Simulation summary

Formula & Space group & Method & Result \\
\hline
MgLuCu2 & P4/mmm & MACE-MPA-0 (machine-learned potential) & Hill-averaged shear modulus G$_H$ 36.22 GPa; isotropic Young's modulus in the Voigt–Reuss–Hill (VRH) scheme 91.12 GPa; ΔE relative to Fm$\bar{3}$m 40.03 meV per atom; Poisson's ratio (Hill) 0.258; longitudinal sound velocity v$_l$ (polycrystalline) 3.834 km/s; speed of sound (shear waves, polycrystal) 2.190 km/s \\
Cd4PbS3Te2 & Cm & HSE06 & computed E$_{gap}$ 1.9 eV \\